Simulation summary

Calculations on NaAgPbSe2 in P2/c with BEEF-vdW yield a hole mass (harmonic mean over directions) of 0.630 m_e.
With DFT-LDA, we obtain for a 2D sheet of CdCl2-type NiO2 (layer count 4) a hole mass (harmonic mean over directions) of 3.490 m_e.
Calculations on Y4Ag4SeS3Te4 in Cm with DFT (PBEsol) yield a hole mass (harmonic mean over directions) of 0.760 m_e and an energy of mixing from YAgSeTe and YAgSTe in the R-3m structure of 3.643 meV/atom.
Calculations on Li2MgZrSe2S2 in P2/m with DFT-LDA yield a hole mass (harmonic mean over directions) of 0.482 m_e.
Calculations on CsKS in P4/nmm with MVS yield a hole mass (harmonic mean over directions) of 2.000 m_e.
Calculations on HgZn2S3 in Fdd2 with DFT (PBEsol) yield a hole mass (harmonic mean over directions) of 0.278 m_e, a shear modulus (Hill average) of 27.18 GPa, a Young's modulus (Hill average) of 72.42 GPa, a Poisson's ratio (Hill average) of 0.332 and a longitudinal speed of sound in a polycrystal of 4.392 km/s.
With r2SCAN meta-GGA, we obtain for La2TaNbO8 in Cm (remark: doubtful) a hole mass (harmonic mean over directions) of 2.618 m_e.
Calculations on Li2HOCl in P4mm with rVV10 (remark: doubtful) yield a hole mass (harmonic mean over directions) of 1.605 m_e.
With DFT (PBEsol), we obtain for Rb2Mg2BiAs in Imma a hole mass (harmonic mean over directions) of 0.533 m_e and an energy of mixing from RbMgAs and RbMgBi in the P4/nmm structure of 16.28 meV/atom.
Calculations on Al2TaNbO8 in P2 with r2SCAN meta-GGA (remark: doubtful) yield a hole mass (harmonic mean over directions) of 1.561 m_e.
With DFT (PBEsol), we obtain for BeZnSiGeAs4 in I-4 a hole mass (harmonic mean over directions) of 0.157 m_e, a shear modulus (Hill average) of 47.79 GPa, a Young's modulus (Hill average) of 118.3 GPa, an elastic constant C11 of 119.9 GPa, an elastic constant C12 of 52.73 GPa and an elastic constant C13 of 52.39 GPa.
With r2SCAN meta-GGA, we obtain for MgZn2V2O8 in C2/m a hole mass (harmonic mean over directions) of 1.469 m_e, a shear modulus (Hill average) of 58.27 GPa, a Young's modulus (Hill average) of 152.5 GPa, an energy of mixing from Mg3V2O8 and Zn3V2O8 in the R-3m structure of -1.605 meV/atom, a Poisson's ratio (Hill average) of 0.308 and a longitudinal speed of sound in a polycrystal of 6.862 km/s.
With DFT-LDA, we obtain for ScSbSeTe2 in C2/m a hole mass (harmonic mean over directions) of 0.398 m_e.
With DFT (PBEsol), we obtain for SrNiH6 in R-3m a hole mass (harmonic mean over directions) of 0.528 m_e, a shear modulus (Hill average) of 25.81 GPa, a Young's modulus (Hill average) of 64.01 GPa, an elastic constant C11 of 82.60 GPa and an elastic constant C12 of 19.57 GPa.
With DFT (PBEsol), we obtain for K3Na3As2PH3 in R3 a hole mass (harmonic mean over directions) of 0.915 m_e, a shear modulus (Hill average) of 8.85 GPa, a Young's modulus (Hill average) of 22.76 GPa, a highest zone-centre vibration of the computed cell of 2126 cm⁻¹, an energy of mixing from KNaPH and KNaAsH in the P3m1 structure of 0.680 meV/atom and a Poisson's ratio (Hill average) of 0.285.
Calculations on YAlNb2O8 in C2 with vdW-DF-cx (remark: doubtful) yield a hole mass (harmonic mean over directions) of 2.416 m_e.
With DFT-LDA, we obtain for Li3SbO4 in P2/c (remark: doubtful) a hole mass (harmonic mean over directions) of 1.767 m_e.
With DFT-LDA, we obtain for YAgSTe in P2_1 a hole mass (harmonic mean over directions) of 0.495 m_e.
With r2SCAN+rVV10, we obtain for Ga5BN6 in P-62m a hole mass (harmonic mean over directions) of 1.844 m_e.
Calculations on CaZrGe2O7 in C2 with WC yield a hole mass (harmonic mean over directions) of 2.173 m_e.
Calculations on ZnTe in R-3m with PBEsol+D3(BJ) yield a hole mass (harmonic mean over directions) of 0.371 m_e. Measurements on ZnTe (zincblende, F-43m) find a hole mass of 0.65 m_e.
With r2SCAN+D3(BJ), we obtain for ScSb3Se4Te2 in Pm a hole mass (harmonic mean over directions) of 0.216 m_e.
Calculations on InAl2As3 in Cm with r2SCAN-L yield a hole mass (harmonic mean over directions) of 0.228 m_e.
Calculations on a 2D sheet of WSSe in Pnnm (layer count 2) with r2SCAN+D3(BJ) yield a hole mass (harmonic mean over directions) of 1.059 m_e.